DFT results

La-Ni-Ru compound La3Ni7Ru2 (space group R-3m), 99Ru Mössbauer spectroscopy / r2SCAN meta-GGA / Ru isomer shift δ (vs. Ru metal): -0.18 mm/s / Mössbauer quadrupole coupling of ruthenium: -0.19 mm/s / Vzz at the Ru nucleus: -2.43 ×10²¹ V/m² / (Vxx − Vyy)/Vzz at the Ru site: 0.00
Ru-Ir-Ga compound Ru2IrGa3 (space group P4/mmm), 99Ru Mössbauer spectroscopy / r2SCAN meta-GGA / Ru isomer shift δ (vs. Ru metal): -0.60 mm/s / Mössbauer quadrupole coupling of ruthenium: 0.07 mm/s / Vzz at the Ru nucleus: 0.87 ×10²¹ V/m² / (Vxx − Vyy)/Vzz at the Ru site: 0.00
Mg-Zr-Ru-Pt compound MgZrRuPt (space group F-43m), 99Ru Mössbauer spectroscopy / r2SCAN meta-GGA / Ru isomer shift δ (vs. Ru metal): -0.38 mm/s / Mössbauer quadrupole coupling of ruthenium: 0.00 mm/s
Hf-Ta-Mn-Ru compound HfTaMnRu (space group P4mm), 99Ru Mössbauer spectroscopy / r2SCAN meta-GGA / Ru isomer shift δ (vs. Ru metal): -0.01 mm/s / Mössbauer quadrupole coupling of ruthenium: -0.05 mm/s / Vzz at the Ru nucleus: -0.58 ×10²¹ V/m² / (Vxx − Vyy)/Vzz at the Ru site: 0.00
copper ruthenium oxide Cu2RuO5 (space group C2/m), 99Ru Mössbauer spectroscopy / r2SCAN meta-GGA / Ru isomer shift δ (vs. Ru metal): 0.36 mm/s / Mössbauer quadrupole coupling of ruthenium: -0.25 mm/s / Vzz at the Ru nucleus: -3.28 ×10²¹ V/m² / (Vxx − Vyy)/Vzz at the Ru site: 0.66
Hf-Co-Ru-In compound HfCoRuIn (space group F-43m), 99Ru Mössbauer spectroscopy / r2SCAN meta-GGA / Ru isomer shift δ (vs. Ru metal): -0.36 mm/s / Mössbauer quadrupole coupling of ruthenium: 0.05 mm/s / Vzz at the Ru nucleus: 0.59 ×10²¹ V/m² / (Vxx − Vyy)/Vzz at the Ru site: 0.00
Co-Ru-Zn-Ga compound CoRuZnGa (space group I-4m2), 99Ru Mössbauer spectroscopy / r2SCAN meta-GGA / Ru isomer shift δ (vs. Ru metal): -0.50 mm/s / Mössbauer quadrupole coupling of ruthenium: 0.10 mm/s / Vzz at the Ru nucleus: 1.28 ×10²¹ V/m² / (Vxx − Vyy)/Vzz at the Ru site: 0.00
strontium nickel ruthenium oxide Sr6NiRu2O12 (space group C2/m), 99Ru Mössbauer spectroscopy / r2SCAN meta-GGA / Ru isomer shift δ (vs. Ru metal): 0.05 mm/s / Mössbauer quadrupole coupling of ruthenium: 0.06 mm/s / Vzz at the Ru nucleus: 0.81 ×10²¹ V/m² / (Vxx − Vyy)/Vzz at the Ru site: 0.89
ScMnRu2 (space group P4/mmm), 99Ru Mössbauer spectrum / r2SCAN meta-GGA / Ru isomer shift δ (vs. Ru metal): -0.13 mm/s / Mössbauer quadrupole coupling of ruthenium: -0.17 mm/s / Vzz at the Ru nucleus: -2.20 ×10²¹ V/m² / (Vxx − Vyy)/Vzz at the Ru site: 0.84
lanthanum manganese ruthenium silicide LaMnRuSi2 (space group I-4m2), 99Ru Mössbauer spectroscopy / r2SCAN meta-GGA / Ru isomer shift δ (vs. Ru metal): -0.28 mm/s / Mössbauer quadrupole coupling of ruthenium: -0.08 mm/s / Vzz at the Ru nucleus: -0.99 ×10²¹ V/m² / (Vxx − Vyy)/Vzz at the Ru site: 0.00
magnesium ruthenium rhodium silicide MgRuRhSi (space group F-43m), 99Ru Mössbauer spectroscopy / r2SCAN meta-GGA / Ru isomer shift δ (vs. Ru metal): -0.54 mm/s / Mössbauer quadrupole coupling of ruthenium: 0.00 mm/s
La-Ru-Cu compound La3Ru2Cu (space group P4/mmm), 99Ru Mössbauer spectroscopy / r2SCAN meta-GGA / Ru isomer shift δ (vs. Ru metal): -0.03 mm/s / Mössbauer quadrupole coupling of ruthenium: 0.19 mm/s / Vzz at the Ru nucleus: 2.45 ×10²¹ V/m² / (Vxx − Vyy)/Vzz at the Ru site: 0.00